{"compound": "ScY2InO6", "space_group": "R3", "method": "MACE-MPA-0 (machine-learned potential)", "softest optical mode frequency at q = 0 (negative if unstable) [cm^-1]": 141.8}
{"compound": "Na2TaNbO6", "space_group": "#123", "method": "GGA-PBEsol", "softest optical mode frequency at q = 0 (negative if unstable) [cm^-1]": -148.1, "mean clamped-ion dielectric constant": 5.698, "long-wavelength refractive index n∞ averaged over polarisation directions": 2.387, "Δn (ne − no)": -0.002}
{"compound": "RuCuAl", "space_group": "#216", "method": "GGA-PBE", "softest optical mode frequency at q = 0 (negative if unstable) [cm^-1]": 181.1}
{"compound": "2H-Au", "system": "(11-20) in-plane biaxial strain of +1.6%", "method": "PET-OMat-S (machine-learned potential)", "softest optical mode frequency at q = 0 (negative if unstable) [cm^-1]": 24.63}
{"compound": "LiBi", "space_group": "P4/mmm", "system": "+2.4% uniaxial strain along [100]", "method": "LDA", "remark": "doubtful: the k-mesh, or the interpolation on it, may be too coarse", "softest optical mode frequency at q = 0 (negative if unstable) [cm^-1]": 183.6}
{"compound": "2H-WSe2", "space_group": "#194", "system": "(0001) in-plane biaxial strain of +1.5%", "method": "PBE+D3(BJ)", "softest optical mode frequency at q = 0 (negative if unstable) [cm^-1]": 24.97, "mean clamped-ion dielectric constant": 13.19}
{"compound": "NaTaSe3", "space_group": "#161", "method": "MACE-MPA-0+D3(BJ) (machine-learned potential)", "softest optical mode frequency at q = 0 (negative if unstable) [cm^-1]": -34.07}
{"compound": "MgZrAgTl", "space_group": "#216", "method": "PET-OMat-S (machine-learned potential)", "softest optical mode frequency at q = 0 (negative if unstable) [cm^-1]": 86.18}
{"compound": "Sn2WO5", "space_group": "C2/m", "method": "PET-MAD-S 1.6 (machine-learned potential)", "softest optical mode frequency at q = 0 (negative if unstable) [cm^-1]": 50.39}
{"compound": "Hf2WMo2C5", "space_group": "R-3m", "method": "PET-OMat-S (machine-learned potential)", "softest optical mode frequency at q = 0 (negative if unstable) [cm^-1]": -29.74}
{"compound": "GeSiO4", "space_group": "#65", "system": "lattice fixed to that of SnSiO4", "method": "MACE-MPA-0 (machine-learned potential)", "softest optical mode frequency at q = 0 (negative if unstable) [cm^-1]": 104.2}
{"compound": "TiO2", "space_group": "P3221", "method": "GGA-PBE", "remark": "doubtful", "softest optical mode frequency at q = 0 (negative if unstable) [cm^-1]": 22.55}
{"compound": "Ag3SBr", "space_group": "R3", "method": "vdW-DF-cx", "softest optical mode frequency at q = 0 (negative if unstable) [cm^-1]": 56.05}
{"compound": "NbTa", "space_group": "P4/mmm", "method": "GGA-PBEsol", "softest optical mode frequency at q = 0 (negative if unstable) [cm^-1]": 118.0}
{"compound": "CdHgZnTe3", "space_group": "P3m1", "method": "PET-OMat-S+D3(BJ) (machine-learned potential)", "softest optical mode frequency at q = 0 (negative if unstable) [cm^-1]": 15.82}
{"compound": "FeCoF4", "space_group": "#65", "system": "-2.4% uniaxial deformation along [010]", "method": "GGA-PBE", "remark": "doubtful", "softest optical mode frequency at q = 0 (negative if unstable) [cm^-1]": 75.77}